Simulation summary

r²SCAN+rVV10 run on orthorhombic Zn2SnO4 (100) [spinel (110)]/monoclinic HfSe3 (10-1) interface finished: work of separation = 0.762 J/m^2, shortest film–substrate distance = 1.88 Å, interface dipole potential step ΔV = -0.593 eV
r²SCAN+rVV10 run on tetragonal Ta4N5 (100)/cubic Cu (100) interface, coincidence cell 4 finished: work of separation = 2.31 J/m^2, shortest film–substrate distance = 1.94 Å, work function difference (Ta4N5 minus Cu) = -1.25 eV
r²SCAN+rVV10 run on tetragonal Ga2Te5 (101)/cubic Si (110) interface, coincidence cell 2 finished: work of separation = 1.33 J/m^2, shortest film–substrate distance = 2.41 Å, interface dipole potential step ΔV = -0.435 eV
r²SCAN+rVV10 run on cubic YIr2 (110)/orthorhombic PtSi (101) interface finished: work of separation = 3.99 J/m^2, shortest film–substrate distance = 2.31 Å, work function difference (YIr2 minus PtSi) = -0.627 eV